{"compound": "orthorhombic HfZr3Co4", "space_group": "Pmmm", "system": "neutral vacancy on the Zr sublattice (V_{Zr}) (site 2 of 2), relative to the pure elements, supercell of 32 atoms", "method": "r2SCAN meta-GGA", "formation energy [eV]": 0.84}
{"compound": "CaTiF6", "space_group": "Fm-3m", "system": "(001) surface, 16.5 Å film", "method": "r²SCAN+D3(BJ)", "E_vac − E_VBM [eV]": 9.89}